| Compound | System | Method | Remark | Result |
|---|---|---|---|---|
| bare (0001) surface of α-Al2O3 | surface Al atom (bonded to 3 O, and to Cl of the adsorbate; 0.5 Å above the adsorbate-free surface's top heavy atom) beside the adsorbed product of the step SiMe3Cl → SiMe3* + Cl*, adsorbate coverage of 0.73 per nm² | PBEsol ΔSCF on r2SCAN+rVV10 geometries | its lab check passed, but had no case like this; the product may have lower forms | Al 2p3/2 core-level shift with respect to the substrate line -0.67 eV |
| AlN(0001) surface with three F atoms per four surface Al atoms | surface Al atom (bonded to F and 3 N; 1.8 Å below the adsorbate-free surface's top heavy atom; Al-F 1.80 Å, Al-N 1.88 Å) beside reacted HCl (split into Cl (on Al) and H (on F)), adsorbate coverage of 1.00 per nm² | PBEsol ΔSCF on r2SCAN+rVV10 geometries | its lab check passed, but had no case like this; the slab has an unscreened polarization field; the slab's own field lowers the top's lines by roughly 0.55 eV against the substrate's; other products may be lower | Al 2p3/2 core-level shift with respect to the substrate line 0.49 eV |
| clean RuAl(110) surface | surface Al atom (bonded to 6 Ru and 3 Al, and to O of the adsorbate; level with the adsorbate-free surface's top heavy atom) beside reacted HCOOH (split into CHO2 (on Al and Ru) and H (on Ru)), adsorbate coverage of 1.00 per nm² | r2SCAN ΔSCF on r2SCAN+rVV10 geometries | its lab check passed, but had no case like this; other products may be lower | Al 2p3/2 core-level shift with respect to the substrate line 0.72 eV; Al 2p3/2 XPS shift due to initial-state effects, measured from the substrate's own peak 0.74 eV; final-state contribution to the Al 2p3/2 core-level shift relative to the substrate peak -0.02 eV |